cubic vacancy-ordered double perovskite rubidium hexaiodotellurate(IV)
functional: HSE06+D3
volume: 41 Å³/atom

kagome Fe3Sn2 (R-3m)
functional: optB86b-vdW
longitudinal speed of sound: 4.78 km/s
transverse speed of sound: 2.68 km/s
Debye temperature: 353 K

In2O16Rb2Te6 (P-1, #2)
functional: r2SCANh
lattice constant a: 5.789 Å
lattice constant b: 7.645 Å
lattice constant c: 11.195 Å
cell angle α: 79.26 degrees
cell angle β: 89.45 degrees
cell angle γ: 71.32 degrees

FeB-type YNi (Pnma)
functional: PBEsol
formation energy: -0.4 eV/atom